Computed values

Compound, Symmetry, Theory, Result
ordered SrIn0.75Ga0.25, "Pmm2, No. 25", r²SCAN, ε_2 at 0.5 eV excluding the intraband (Drude) term 14; ε_2 at 0.75 eV excluding the intraband (Drude) term 16; ε_2 at 1 eV excluding the intraband (Drude) term 19; ε_2 at 1.25 eV excluding the intraband (Drude) term 19; ε_2 at 1.5 eV excluding the intraband (Drude) term 23; ε_2 at 2 eV excluding the intraband (Drude) term 15
Au3Zn4Ga, P4/mmm, r²SCAN, ε_2 at 0.5 eV excluding the intraband (Drude) term 109; ε_2 at 0.75 eV excluding the intraband (Drude) term 82; ε_2 at 1 eV excluding the intraband (Drude) term 47; ε_2 at 1.25 eV excluding the intraband (Drude) term 39; ε_2 at 1.5 eV excluding the intraband (Drude) term 23; ε_2 at 2 eV excluding the intraband (Drude) term 22
La2PtAl6, P-3m1, r²SCAN, ε_2 at 0.5 eV excluding the intraband (Drude) term 81; ε_2 at 0.75 eV excluding the intraband (Drude) term 50; ε_2 at 1 eV excluding the intraband (Drude) term 33; ε_2 at 1.25 eV excluding the intraband (Drude) term 30; ε_2 at 1.5 eV excluding the intraband (Drude) term 29; ε_2 at 2 eV excluding the intraband (Drude) term 23
Sc2Ir3Al, Cmmm, r²SCAN, ε_2 at 0.5 eV excluding the intraband (Drude) term 93; ε_2 at 0.75 eV excluding the intraband (Drude) term 76; ε_2 at 1 eV excluding the intraband (Drude) term 48; ε_2 at 1.25 eV excluding the intraband (Drude) term 35; ε_2 at 1.5 eV excluding the intraband (Drude) term 27; ε_2 at 2 eV excluding the intraband (Drude) term 17
ScAuZn11, C2/m, r²SCAN, ε_2 at 3 eV excluding the intraband (Drude) term 22; ε_2 at 5 eV excluding the intraband (Drude) term 4.2
LaRh4In6, I-42m, r²SCAN, ε_2 at 3 eV excluding the intraband (Drude) term 11; ε_2 at 5 eV excluding the intraband (Drude) term 7.4
Zr4InC2S, "P-6m2, No. 187", r²SCAN, ε_2 at 3 eV excluding the intraband (Drude) term 12; ε_2 at 5 eV excluding the intraband (Drude) term 10
Ca5LaS6, "C2/m, No. 12", r²SCAN, ε_2 at 0.5 eV excluding the intraband (Drude) term 0.10; ε_2 at 0.75 eV excluding the intraband (Drude) term 0.03; ε_2 at 1 eV excluding the intraband (Drude) term 0.02; ε_2 at 1.25 eV excluding the intraband (Drude) term 0.06; ε_2 at 1.5 eV excluding the intraband (Drude) term 0.40; ε_2 at 2 eV excluding the intraband (Drude) term 0.20
YbCuAl2, R-3m, r²SCAN, ε_2 at 0.5 eV excluding the intraband (Drude) term 90; ε_2 at 0.75 eV excluding the intraband (Drude) term 72; ε_2 at 1 eV excluding the intraband (Drude) term 43; ε_2 at 1.25 eV excluding the intraband (Drude) term 33; ε_2 at 1.5 eV excluding the intraband (Drude) term 28; ε_2 at 2 eV excluding the intraband (Drude) term 16
Ac2Ga2S, R-3m, r²SCAN+rVV10, ε_2 at 3 eV excluding the intraband (Drude) term 10; ε_2 at 5 eV excluding the intraband (Drude) term 6.9
BaRh2B2N, "I4/mmm, No. 139", r²SCAN, ε_2 at 0.5 eV excluding the intraband (Drude) term 7.4; ε_2 at 0.75 eV excluding the intraband (Drude) term 11; ε_2 at 1 eV excluding the intraband (Drude) term 12; ε_2 at 1.25 eV excluding the intraband (Drude) term 11; ε_2 at 1.5 eV excluding the intraband (Drude) term 12; ε_2 at 2 eV excluding the intraband (Drude) term 13
ScHf3, Imm2, r²SCAN, ε_2 at 3 eV excluding the intraband (Drude) term 18; ε_2 at 5 eV excluding the intraband (Drude) term 6.1
Hf5TaN6, "C2/m, No. 12", r²SCAN, ε_2 at 0.5 eV excluding the intraband (Drude) term 127; ε_2 at 0.75 eV excluding the intraband (Drude) term 126; ε_2 at 1 eV excluding the intraband (Drude) term 44; ε_2 at 1.25 eV excluding the intraband (Drude) term 20; ε_2 at 1.5 eV excluding the intraband (Drude) term 11; ε_2 at 2 eV excluding the intraband (Drude) term 4.3
CaCo4Si6, "I-42m, No. 121", r²SCAN, ε_2 at 3 eV excluding the intraband (Drude) term 20; ε_2 at 5 eV excluding the intraband (Drude) term 12
CoCrS2, "P-4m2, No. 115", r²SCAN+rVV10, ε_2 at 3 eV excluding the intraband (Drude) term 9.9; ε_2 at 5 eV excluding the intraband (Drude) term 3.5
Hf3PdPt2ZnIn2, "Amm2, No. 38", r²SCAN, ε_2 at 3 eV excluding the intraband (Drude) term 14; ε_2 at 5 eV excluding the intraband (Drude) term 11
Mg4Rh2CuAu, "R-3m, No. 166", r²SCAN, ε_2 at 3 eV excluding the intraband (Drude) term 9.6; ε_2 at 5 eV excluding the intraband (Drude) term 3.7
BaSrPt8B2, P6/mmm, r²SCAN, ε_2 at 0.5 eV excluding the intraband (Drude) term 42; ε_2 at 0.75 eV excluding the intraband (Drude) term 35; ε_2 at 1 eV excluding the intraband (Drude) term 32; ε_2 at 1.25 eV excluding the intraband (Drude) term 37; ε_2 at 1.5 eV excluding the intraband (Drude) term 26; ε_2 at 2 eV excluding the intraband (Drude) term 20
CaScPt2Zn, I-4m2, r²SCAN, ε_2 at 3 eV excluding the intraband (Drude) term 10; ε_2 at 5 eV excluding the intraband (Drude) term 7.4
YCo4Sn2Ge4, I-42m, r²SCAN, ε_2 at 0.5 eV excluding the intraband (Drude) term 37; ε_2 at 0.75 eV excluding the intraband (Drude) term 15; ε_2 at 1 eV excluding the intraband (Drude) term 9.8; ε_2 at 1.25 eV excluding the intraband (Drude) term 10; ε_2 at 1.5 eV excluding the intraband (Drude) term 18; ε_2 at 2 eV excluding the intraband (Drude) term 25
CeYCu2Si2, "P-3m1, No. 164", r²SCAN, ε_2 at 3 eV excluding the intraband (Drude) term 7.5; ε_2 at 5 eV excluding the intraband (Drude) term 10
LaOs4As12, "Im-3, No. 204", r²SCAN, ε_2 at 3 eV excluding the intraband (Drude) term 19; ε_2 at 5 eV excluding the intraband (Drude) term 16
MgIr2Al, "P4/mmm, No. 123", r²SCAN, ε_2 at 0.5 eV excluding the intraband (Drude) term 24; ε_2 at 0.75 eV excluding the intraband (Drude) term 6.6; ε_2 at 1 eV excluding the intraband (Drude) term 3.1; ε_2 at 1.25 eV excluding the intraband (Drude) term 2.8; ε_2 at 1.5 eV excluding the intraband (Drude) term 4.2; ε_2 at 2 eV excluding the intraband (Drude) term 12
Ni2Cu5Ga, Pbam, r²SCAN, ε_2 at 0.5 eV excluding the intraband (Drude) term 107; ε_2 at 0.75 eV excluding the intraband (Drude) term 93; ε_2 at 1 eV excluding the intraband (Drude) term 48; ε_2 at 1.25 eV excluding the intraband (Drude) term 30; ε_2 at 1.5 eV excluding the intraband (Drude) term 25; ε_2 at 2 eV excluding the intraband (Drude) term 17